Task: estimate the HSE result for CuZnGeO4 (Imma, No. 74).
Answer: theoretical smallest direct gap 3.13 eV, density ρ 6.08 g/cm^3 and decomposition energy (negative if stable) 15 meV/atom